When GaInAlScO₆ in R3, no. 146 is calculated with DFT (LDA), the ΔE_mix vs. R3 ScIn₂GaO₆ and R3 ScAl₂GaO₆ is -4.188 meV per atom. We ran DFT-r2SCAN on Nb6WRh in Pm-3 and found that its a-axis lattice constant is 5.182 angstrom. We ran PET-OMAD-S (machine-learned potential) on the (100) surface of Hf8Sn in I4/mmm (14.2 Å film) and found that its E_surf is 2.06 J m⁻². We ran HISS on a (010)-oriented film of Cu₅Sb (roughly 8 Å in thickness, outermost Sb sites occupied by Pb) and found that its work function Φ is 4.45 eV. When a (112̄0)-oriented surface of TaHf₂C₂N in P3m1, no. 156 (slab thickness = 6.4 Å) is calculated with DFT-HSE06 (remark: doubtful: it includes the strain energy of another functional's geometry), the E_surf is 3.42 J m⁻². We ran HSE06+D3(BJ) on Br substituting for Se (site 1 of 4) in 6R-TaSe2 in R3m (1 in 16) (remark: doubtful: the cells may differ in a second way, such as a distortion that only some of them made, so their differences needn't come from the stated change) and found that its substitution energy E_sub is -0.01 eV. We ran rVV10 on a neutral Ta interstitial in Ta2Mo2Se5Te3 in P3m1 (36-atom cell) (remark: doubtful: the cells may differ in a second way, such as a distortion that only some of them made, so their differences needn't come from the stated change) and found that its density of states within about 0.4 eV of the Fermi energy is 0.441 states/eV per atom, its total spin moment m_s of the cell is 0.000 μ_B and its largest atomic spin magnetic moment is 0.000 μ_B. When a (001)-oriented surface of CuTiHf in P4/nmm, no. 129 (slab thickness = 10.6 Å) is calculated with DFT-PBEsol, the work function Φ is 4.15 eV. When a (001)-oriented surface of Pt₃Ti₂ in Cmcm, no. 63 (slab thickness = 9.2 Å) is calculated with HSE12, the calculated E_g is 0.00 eV. When a neutral zinc vacancy defect (v(Zn)) in ZnTl₂SiTe₄ in I4̄2m, no. 121 (32-atom host supercell, chemical potentials taken from the elemental phases) is calculated with MACE-MPA-0 (machine-learned potential), the E_form is 1.63 eV. We ran DFT-PBEsol on Co2SiGe3 in Pn-3m and found that its average volume per atom is 14.0 Å³/atom. We ran DFT-PBEsol on a (001)-oriented film of Pt₄Ti (slab thickness of about 14 Å, indexed in the ordered cell, Pt atoms nearest the surface replaced with Ir) and found that its work function Φ is 4.90 eV.